Simulation summary

Ti(CH3CH(CH3)O) adsorbed on Si/Ti-terminated C54-TiSi2(131) (axes a < b < c) was studied in rev-vdW-DF2, where its shortest interfacial Ti–Si bond, adsorbate Ti to surface Si equals 2.32 Å, its shortest Ti(adsorbate)–Ti(surface) bond length equals 2.93 Å, its shortest interfacial O–Ti bond, adsorbate O to surface Ti equals 2.02 Å, its internal C-C bond length of the adsorbate equals 1.52 Å, its length of the Ti–O bond in the adsorbed state equals 1.99 Å and its length of the C–O bond in the adsorbed state equals 1.45 Å.